First-principles data

Task: estimate the r2SCAN result for missing oxygen atom in amorphous In-Ga-Zn oxide with In, Ga and Zn in the atomic ratio 2:1:3 (remark: a learned potential made the glass; probably too shallow; leaves out levels buried in the valence band; some of its traps are shallow in r2SCAN, and may ionise in a larger cell).
Answer: σ_sites of the occupied KS defect level, charge 0 0.29 eV

Task: estimate the PW6B95-D3(BJ)//ωB97X-D3(BJ) result for the homogeneous gas reaction in which Ni(PF3)3 oxidatively adds SiH4 to afford NiH(SiH3)(PF3)3 (remark: the same calculation in ωB97M-V missed its lab check on transition metals' reaction enthalpies; a species has a lower, rearranged form; a species is a high-lying triplet, not what would really form).
Answer: heat of reaction ΔH at 298 K 168.0 kJ mol⁻¹

Task: estimate the LAK ΔSCF on r²SCAN geometries result for a hydroxyl's O at interstitial H (charge -1; with two electrons trapped on metals) in a-In-Zn-O (cation ratio In:Zn = 1:3) (remark: a learned potential made the glass; without the cell's charged background, about 0.2 eV higher per unit of positive charge; most sites may ionize in a larger cell; some sites include a lasting rearrangement of the glass; most sites are probably less stable than at charge +1).
Answer: O 1s ⟨ΔEb⟩ over 16 sites (zero at the mean O binding energy of the film without defects) 1.07 eV, O 1s BE shift vs. the defect-free film's O mean (lowest of 16 sites) 0.25 eV, O 1s core-level binding energy shift relative to the O average in the defect-free film (maximum over 16 sites) 1.89 eV, relative O 1s binding energy (O mean in the defect-free film set to zero), mean across the 8 sites with 1 In + 2 Zn coordination 1.22 eV and ΔEB(O 1s) relative to the O average in the defect-free film (mean of the 3 sites coordinated to 3 Zn) 0.70 eV

Q: What does r²SCAN+rVV10 give for the reaction Si-C + HBr → Si-Br + H-C of one molecule with one Si-C bond in a-SiCN:H with 39 at.% H (modeled as Si36N22C28H54) (at one 1.89 Å bond picked for a low transition state, with the attacked Si bonded to 1 H, 2 N and 1 C, and the leaving C to 1 H and 3 Si at angles of 99°, 112° and 124° to the bond) (remark: not checked against measurements; the glass is a bond-switching model)?
A: The energy of the molecular precursor state relative to the gas-phase molecule plus the empty glass is -0.49 eV.

Task: estimate the rev-vdW-DF2 result for an ordered monolayer of the carboxylic acid C19H38O2 (R-COOH → RCOO* + ½ H2, R = octadecyl) on W(110) (clean surface) (areal density 3.54 nm⁻², 1-molecule supercell) (remark: not checked against measurements; a carboxylate has bent over, and binds through its carbon too).
Answer: reaction energy per molecule relative to the uncoated surface and gas-phase molecules (negative = favorable) -3.80 eV and grafting energy per unit area from the vapour onto the ungrafted surface (negative = favourable) -13.5 eV/nm²

Task: estimate the LAK result for an oxygen vacancy in an O-excess (6.2 nm⁻²) stack of amorphous Al2O3 between W(110) electrodes (distance to the outermost electrode plane 5.4 Å, interface 1, in am-Al2O3, coordination 4 Al, sheet density 8.8×10¹³ cm⁻²) (remark: one site in one model; includes a wider rearrangement of the stack; a lone defect's would differ; not checked against measurements).
Answer: E_form (EF = electrode Fermi level, μ referenced to molecular O2) 4.64 eV, reaction energy for O scavenging from this site by the electrode, interstitial incorporation in its interior (negative = exothermic) 5.43 eV and ΔE(O: this site → nearer interface), negative if favorable 0.34 eV

Q: What does optB88-vdW//rev-vdW-DF2 give for the reaction chd(g) → 4 C(s) + 2 CH4(g) (chd: 1,3-cyclohexadiene) (remark: not checked against measurements)?
A: The reaction energy without zero-point or thermal corrections is -2.65 eV, the Gibbs free energy change at 200 °C for gaseous reactants and products each at 1 bar is -3.22 eV, the Gibbs free energy change at 300 °C for gaseous reactants and products each at 1 bar is -3.32 eV and the Gibbs free energy change at 400 °C for gaseous reactants and products each at 1 bar is -3.42 eV.

Task: estimate the r²SCAN+rVV10 result for the removal of one surface atom as ZrCl4(g) on initially clean monoclinic ZrO2(-111) with 5.3 HCl per nm² adsorbed (1.33 nm² supercell) (remark: not checked against measurements; a rebuilt layer, which a real surface needn't reach; an upper bound).
Answer: energy required for removal at the least strongly held site found, any ligands being taken from the surface 6.34 eV